Simulation summary

MgCd2Zn6 (C2/m, monoclinic) by r²SCAN => Cd-site bond length averaged over the 11 nearest neighbours 2.907 angstrom